DFT results

rhombohedral Nb₂LiNaO₆ (R3), Hg_{Li} defect, sublattice concentration 1/4
functional: PBE
remark: doubtful: it includes the strain energy of another functional's geometry
substitution energy: 4.02 eV

hexagonal Mo₃WS₈ (P6̄m2), As_{S} defect (site 4 of 4), sublattice concentration 1/24
functional: LDA
remark: doubtful: it includes the strain energy of another functional's geometry
substitution energy: 2.28 eV

trigonal Zn₅CdS₃Te₃ (P3m1), P_{Te} defect (next to 1 Cd and 3 Zn), sublattice concentration 1/9
functional: AM05
remark: doubtful: it includes the strain energy of another functional's geometry
substitution energy: 0.31 eV

Al4PAs3 (Pmm2), S substituting for P, under -2.4% of biaxial strain in the (001) plane, 1 in 4
functional: MACE-MPA-0 (machine-learned potential)
substitution energy: -0.52 eV

α-ThSi2-type LaSi₂, Sr_{La} defect, sublattice concentration 1/10
functional: r2SCAN+SOC
remark: doubtful: it includes the strain energy of another functional's geometry
substitution energy: 0.84 eV

GaAlAsSb (Pmm2), Sn substituting for Ga, 1 in 8
functional: PBEsol
substitution energy: 0.85 eV

trigonal TaSiC₂ (P3m1), Ti_{Ta} defect (site 1 of 2), 1 in every 8, with +1.5% equibiaxial strain parallel to (0001) in the ordered crystal's frame
functional: PBEsol
remark: doubtful: it includes the strain energy of another functional's geometry
substitution energy: -0.66 eV

trigonal AlIn₂Sb₃ (P3m1), Cd_{Al} defect, sublattice concentration 1/4
functional: LDA
remark: doubtful: it includes the strain energy of another functional's geometry
substitution energy: 0.60 eV

ThCr2Si2-type Rh₂BaAs₂, P_{As} defect, sublattice concentration 1/10
functional: MACE-MPA-0 (machine-learned potential)
substitution energy: -0.42 eV

monoclinic MoW₃Si₈ (P2/m), As_{Si} defect (site 4 of 4), sublattice concentration 1/16
functional: r2SCAN+rVV10
remark: doubtful: it includes the strain energy of another functional's geometry
substitution energy: 1.35 eV

cubic La₂O₃ (Ia3̄), Ti_{La} defect (site 2 of 2), sublattice concentration 1/16
functional: PBE
substitution energy: 2.84 eV

kieserite-type MgH₂SeO₅, Te_{Se} defect, sublattice concentration 1/4
functional: r²SCAN
remark: doubtful: it includes the strain energy of another functional's geometry
substitution energy: -0.18 eV